crystal; space group; case; experiment; theory; mean electron mass [m_e]
Ag2HgGeS4; I-42m, No. 121; -; -; r²SCAN, without spin-orbit coupling, over all directions; 0.13
Ca2OBr2; P21/m, No. 11; -; -; r²SCAN, without spin-orbit coupling, over all directions; 0.45
Sr6YAl(BO3)6; R-3, No. 148; -; -; r²SCAN, without spin-orbit coupling; 0.54
Be3SiP2Se2; P-4m2; -; -; HSE06 with spin-orbit coupling where it matters, over all directions; 0.37
GeOsS; P212121, No. 19; carriers: electrons; -; HSE06 with spin-orbit coupling where it matters, over all directions; 1.17
ZnWN2; R3m; -; -; HSE06 with spin-orbit coupling where it matters, over all directions; 0.43
beta-In2Se3; -; carriers: both; In2Se3 (phase not stated): electron mass 0.24 m_e; HSE06 with spin-orbit coupling where it matters, over all directions; 0.21
PbSe; I41/amd, No. 141; -; PbSe (NaCl type, Fm-3m): electron mass 0.048 m_e (density-of-states, single valley); HSE06 with spin-orbit coupling where it matters, over all directions; 0.17